Calculations on one CO molecule in glassy GeSe2 with r2SCAN+rVV10 (remark: not checked against measurements; a learned potential made the glass; in some cells counted from a lower form of the glass) yield an energy of solution at the energetically preferred site (w.r.t. the free gas, negative means bound, median of 5 model cells) of -0.27 eV and a dissolution energy at the most favorable site including zero-point energy (referenced to the free gas, negative for binding, median across 5 cells) of -0.25 eV.
With r2SCAN on r2SCAN+rVV10 geometries, we obtain for one NH3 molecule in SiOₓ (amorphous, x = 1.5, cell formula Si44O66) (remark: not checked against measurements; the glass is a bond-switching model) an energy of solution at the energetically preferred site (w.r.t. the free gas, negative means bound, median of 5 model cells) of -0.45 eV.
Calculations on one N2 molecule in glassy Zr2Al2O7 with PBE0-D3(BJ) on r2SCAN+rVV10 geometries (remark: not checked against measurements; a learned potential made the glass; for the intact gas, which may also react with the glass) yield an energy of solution at the energetically preferred site (w.r.t. the free gas, negative means bound, median of 5 model cells) of 1.27 eV.